Computed values

Within CCSD(T) with measured sublimation enthalpies, MoBr₄(g) + 2 HCOOH(g) → Mo(s) + 2 CO₂(g) + 4 HBr(g) is found to have an enthalpy of reaction at 298 K of -0.43 eV.

SiCl₃I* on Co/Si-terminated CoSi(100) was studied in rev-vdW-DF2 (remark: this method missed its lab check), where its surface binding energy of the adsorbate, Eb (negative if bound) equals -1.03 eV and its formation energy relative to HCl(g), SiH₄(g), HI(g) and H₂(g) equals -4.03 eV.